With PBE+U, we obtain for CuGaSn₂O₆ (Pmm2, #25) a magnetic moment per atom of 0.02 μB/atom. Calculations on In₂Ga₂AlN₅ (R3m, #160) (uniaxial strain ∥ [11-20]: +3%) with DFT (LDA) yield a lattice parameter a of 3.059 Å, a lattice constant c of 37.65 Å, a D_calc of 7.468 g cm⁻³, a nearest-neighbor distance averaged over all atoms of 2.108 Å, a d_min(Ga–first shell) of 2.061 Å and a first-shell Ga bond distance (max.) of 2.202 Å. Calculations on NaHV2O6 (R3) with PET-MAD-S 1.6 (machine-learned potential) yield a volume per atom of 10.8 Å³/atom. With DFT-PBE, we obtain for Cd3CoSe2S2 (Amm2) (spins ferromagnetic) a ΔE_f of -0.44 eV atom⁻¹. With GW (G0W0 from PBE), we obtain for Ga3ScO6 (R3) a theoretical smallest valence-to-conduction band gap at the same k-point of 4.744 eV. Calculations on beta-Mn2V2O7 (C2/m) (+1.2% uniaxial strain along [010]) with MACE-MPA-0 (machine-learned potential) yield a strain-induced change in total energy of 0.515 meV per atom and an applied uniaxial stress (σ > 0 for tension) of 1.021 GPa. With DFT-PBEsol, we obtain for Sc₂InN₃ (P-3m1, #164) (at the lattice parameters of Sc₂GaN₃) (remark: doubtful) a refractive index difference n_e − n_o of -0.094. Calculations on AlN (Fm-3m, #225) (at 3 GPa) with hybrid DFT (HSE06) yield a theoretical E_gap of 5.93 eV. In experiments on AlN (phase not stated) at ambient pressure, the band gap is 6.2 eV (298 K, second group's measurement, ±0.1 eV, optical absorption). Calculations on Ba₂SnPbO₆ (P4/mmm, #123) with LAK (remark: doubtful) yield a D(E) averaged from about 0.2 eV below to about 0.2 eV above E_F of 0.014 states/eV per atom. With PBE+D3(BJ), we obtain for BeBr2 (Ibam) (-1.2% uniaxial strain along [001]) a wavenumber of the lowest-lying optical phonon at the Brillouin zone centre (negative if imaginary) of 50.03 cm-1, an ε_∞ (isotropic average) of 3.133 and an isotropically averaged refractive index n(λ → ∞) of 1.770. Calculations on WMo₃Te₈ (Pm, #6) (uniaxial strain ∥ [010]: +1%) with r²SCAN+rVV10 yield a D(E) averaged from about 0.4 eV below to about 0.4 eV above E_F of 0.303 states/eV per atom. Calculations on Rb₃NaLi₄S₄ (P-43m, #215) with DFT-PBE yield a ΔE_f of -0.89 eV atom⁻¹. With DFT-PBE, we obtain for Ta₂GeSn (P-6m2, #187) (remark: doubtful: it includes the strain energy of another functional's geometry) a ΔE_f of 1.19 eV atom⁻¹. With RPBE, we obtain for rocksalt SrSe (Fm-3m, #225) (at 2 GPa) a theoretical E_gap of 2.55 eV. In the lab, SrSe (NaCl structure, Fm-3m) at ambient pressure shows a band gap of 3.81 eV (2 K, indirect, X-Gamma). With DFT (r2SCAN), we obtain for CoRuGeSi (P4mm) a volume per atom of 12.8 Å³/atom. Calculations on Sn₁₃Si₃ (P3m1, #156) with GFN1-xTB (tight binding) yield a volume per atom of 31.8 Å³/atom.